Within GGA-PBE, AgRu3(1 1 0) surface (space group P4/mmm, #123) (film thickness 5.7 Å) is found to have a mean density of states in a window of roughly ±0.2 eV centred on EF of 1.417 states/eV per atom.
Within HSE06 hybrid DFT, Ge3SiC (space group R3m) (remark: doubtful: the step to a band edge, which was taken from another method's bands, may not hold here) is found to have a theoretical E_LUMO − E_HOMO of 0.000 eV.
SnHfSO3 (space group Cm, #8) was studied in GGA-PBE, where its average electron effective mass equals 0.34 m0.
Within PBE0@PBE, the (0 1 0) surface of alumotantite (aluminum tantalate) (film thickness 5.7 Å) is found to have a theoretical energy band gap of 6.96 eV.
Within r2SCAN+SOC, Lu2AlGaB8 (space group Amm2) is found to have a mean density of states in a window of roughly ±0.4 eV centred on EF of 0.121 states/eV per atom.
Neutral V_C (4-fold site) in SnSi2C3 (space group Imm2, #44) (30-atom supercell, referenced to the pure elements) was studied in SevenNet-0 (machine-learned potential), where its E_f equals 0.20 eV.
Neutral V_S (6-fold site) in silver chromium disulfide (space group R3m, #160) (28-atom supercell, referenced to the pure elements) was studied in GGA-PBEsol, where its E_f equals 2.06 eV.
I_Se in manganese selenide (space group C2/m, #12) (1-in-18 doping, with +2% equibiaxial strain parallel to (11-20)) was studied in HSE06 hybrid DFT (remark: doubtful), where its total spin moment per cell equals 0.500 μB and its largest on-site spin moment equals 4.435 μB.
Neutral V_Nb in niobium digermanide (space group P3_212, #153) (Nb-rich environment, 27 atoms per supercell) was studied in GGA-PBEsol, where its E_f equals 2.94 eV.
ordered Ba2Zr0.5Ti0.5SnO6 (space group I4/mmm, #139) was studied in GGA-PBEsol, where its excess enthalpy over a mechanical mixture of P4/mmm Ba2TiSnO6 and P4/mmm Ba2ZrSnO6 equals -2.371 meV per atom.
CoRhAs(0 1 0) surface (space group Pnma, #62) (film thickness 7.6 Å) was studied in GGA-PBE, where its mean density of states in a window of roughly ±0.2 eV centred on EF equals 1.037 states/eV per atom, its spin polarization near the Fermi level equals -37.14 % and its largest on-site spin moment equals 0.898 μB.
BaCaZrTiO6 (space group F-43m) was studied in mBJ, where its average electron effective mass equals 0.78 m0.
B1 magnesium sulfide(0 0 1) surface (film thickness 7.8 Å) was studied in PW91, where its electron affinity equals 2.87 eV.
Within GGA-PBEsol, wurtzite magnesium oxide (space group P6_3mc, #186) is found to have a unit-cell parameter a of 3.301 angstrom, a c-axis lattice parameter of 5.015 angstrom, a ρ_calc of 2.828 g/cm^3, a ⟨dNN⟩ of 1.974 angstrom and a mean Mg–neighbor distance (4 nearest neighbors) of 1.979 angstrom. When MgO (magnesia, Fm-3m) is measured, the density is 3.58 g/cm³.
TlCsI2(10-10) surface (space group P-3m1, #164) (film thickness 4.5 Å) was studied in GGA-PBE, where its ⟨dNN⟩ equals 3.523 angstrom, its distance between the top and bottom atomic planes of the slab equals 2.096 angstrom and its separation of the closest pair of atoms equals 3.455 angstrom.
Within r2SCAN meta-GGA, In3Ga2As5 (space group Cm) is found to have a separation of the closest pair of atoms of 2.450 angstrom.
ordered W0.5Mo0.5Se1.5Te0.5 (space group Pmn2_1, #31) was studied in PBE+D3(BJ), where its atomic volume equals 20.9 Å³ per atom.
ordered FeTe0.5Se0.5(11-20) surface (space group R-3m, #166) (film thickness 3.6 Å) was studied in RPBE (remark: doubtful), where its vacuum work function equals 4.07 eV.
ordered Mg0.5Cd0.5SnO3 (space group Cm, #8) was studied in GGA-PBE (remark: doubtful), where its orientationally averaged effective hole mass (harmonic average) equals 4.779 m0.
Within MACE-MPA-0 (machine-learned potential), Zr2HfCN2(0 0 1) surface (space group Immm, #71) (film thickness 9.8 Å) is found to have a surface energy of 2.15 J/m².
RuMoV2 (space group Fm-3m, #225) was studied in DFT-LDA, where its mean density of states in a window of roughly ±0.4 eV centred on EF equals 0.682 states/eV per atom.
indium(I) chloride(0 0 1) surface (space group Cmcm, #63) (film thickness 6.8 Å) was studied in GGA-PBEsol, where its IP equals 5.23 eV.
Within PET-OMAD-S (machine-learned potential), Hg4AuAg3Te4I4 (space group Pm, #6) is found to have an atomic volume of 33.2 Å³ per atom.
Within PET-OMat-S (machine-learned potential), Al2CS (space group R3m, #160) is found to have a G_VRH of 61.15 GPa, an E_Hill of 150.7 GPa, a C11 of 217.5 GPa, a C12 of 62.00 GPa, a C13 of 32.48 GPa and a C33 of 167.5 GPa.
Within GGA-PBE, the (010) surface of HfTiSi4 (space group Amm2) (5.4 Å film) is found to have a vacuum work function of 4.48 eV.
Within rev-vdW-DF2, lithium aluminum disulfide(11-20) surface (space group P3m1, #156) (film thickness 11.3 Å) (remark: doubtful: it includes the strain energy of another functional's geometry) is found to have a surface energy of 0.42 J/m².
β-copper(I) chloride(11-20) surface (film thickness 5.6 Å) was studied in GGA-PBEsol, where its IP equals 5.51 eV.
Ga3In3Se4Te2 (space group Cm, #8) was studied in PET-MAD-S 1.6+D3(BJ) (machine-learned potential), where its ΔEf equals -0.59 eV/atom.
Within GGA-PBEsol, Mo2TlScO8 (space group P-3m1, #164) is found to have a theoretical maximum bandgap in the neighbourhood of the Fermi energy of 3.455 eV and a theoretical E_LUMO − E_HOMO of 3.455 eV.
ordered Ba0.1Sr0.1Ca0.8 (space group P4/m, #83) was studied in GGA-PBEsol, where its mean density of states in a window of roughly ±0.2 eV centred on EF equals 1.273 states/eV per atom.
Within MACE-MPA-0+D3(BJ) (machine-learned potential), a two-dimensional structure of Pb3K2C3O9F2 (space group P6_3/mmc, #194) (layer count 1) is found to have a cleavage energy Ecl of 0.40 J/m².
SnSi6C7 (space group R3m, #160) was studied in SCAN, where its theoretical maximum bandgap in the neighbourhood of the Fermi energy equals 0.946 eV and its theoretical E_LUMO − E_HOMO equals 0.946 eV.